First-principles data

Q: What does DFT (PBEsol) give for O8 Ti3 Zn2 [R-3m]?
A: The formation energy is -2.57 eV per atom.

Task: estimate the PBE+U result for the (11-20) face of O2-LiCoO2 (5.6 Å film).
Answer: ionization potential 4.94 eV

Q: What does rev-vdW-DF2 give for Mo2 Nb1 Se8 W1 [Pmm2]?
A: The density of states within about 0.4 eV of the Fermi level is 0.313 states/eV per atom.

Task: estimate the DFT (r2SCAN) result for Hf1 Mg4 O8 Ti1 [C2/m].
Answer: lattice constant a 10.49 Å, lattice constant b 5.991 Å and lattice constant c 6.118 Å

Task: estimate the DFT (PBE) result for the neutral Va_Li defect in Li1 Na1 Nb2 O6 [R3] (40-atom cell).
Answer: mean outward shift of the defect site's first shell of neighbours 0.120 Å and largest shift of a host atom 0.159 Å

Task: estimate the DFT (PBEsol) result for a sheet of ZrSeTe [P3m1] (3 layers).
Answer: density of states within about 0.2 eV of the Fermi level 0.259 states/eV per atom

Task: estimate the DFT (LDA) result for InGaS2 [P-6m2].
Answer: calculated widest gap near the Fermi level 0.820 eV and calculated gap between filled and empty levels 0.820 eV

Task: estimate the revPBE result for the (1 1 1) face of bcc Mo (5.5 Å film) (remark: doubtful: it includes the strain energy of another functional's geometry).
Answer: surface energy 3.11 J/m²
In the lab, Mo (Im-3m) shows a mean surface energy of 1.96 J/m² (solid-vapor, at the melting point).